DFT results

formula; system; functional; Al-N distance (bond to the leaving group) [Å]; magnitude of the imaginary frequency [cm-1]
second transition state for Al–N bond cleavage in Al(OH)2(H2O)-NHAl(OH)2(H2O) (AlN cluster model) by HBr in aqueous solution; "3 further explicit waters, etchant at 1 mol/L, its parts already together, a path on which the metal first binds the new group; at this point: Al-N breaks"; B3LYP-D4/C-PCM; 3.220; 97